First-principles data

HfWCAl [R3m]; PBEsol; average volume per atom 14.6 Å³/atom